Task: estimate the r2SCAN+rVV10 result for a Cl atom (bonded to 3 Ta of the surface; one of 3 alike) of reacted WCl5 (split into ClW (on Ta) and 4 × Cl (on Ta)) on pristine tantalum (110) substrate (surface coverage 0.81 nm⁻²) (remark: other products may be lower).
Answer: smallest r(Cl–Ta) to a substrate atom 2.52 Å, longest Cl–Ta bond length to the surface 2.60 Å and height h above the top non-H atom of the adsorbate-free slab 2.0 Å